Simulation summary

## SnTiS3Se, Va_Se (q = 0) center (next to 2 Sn and 1 Ti) in a sheet, 36-atom cell, from the pure elements
PBEsol results
remark: doubtful
defect formation enthalpy ΔHf: 1.00 eV